Task: estimate the GGA-PBE result for Sn2Rb2O5 (P4/mmm) (-2.4% [100] uniaxial strain).
Answer: DOS within ~0.2 eV of EF 0.092 states/eV per atom, energy difference ΔE with respect to the unstrained lattice 1.449 meV atom⁻¹ and axial stress under uniaxial loading (tensile positive) -1.142 GPa

Q: What does RPBE give for WMoYCsO8 (P3m1)?
A: The mean atomic volume is 24.5 Å3/atom.

Q: What does SevenNet-l3i5 (machine-learned potential) give for Co2Ni3Si10 (Immm)?
A: The B0 is 175 GPa.

Task: estimate the PBEsol+U result for Mn2AlO4 (Imma).
Answer: DOS within ~0.4 eV of EF 0.317 states/eV per atom and maximum atom-resolved spin moment 4.328 μB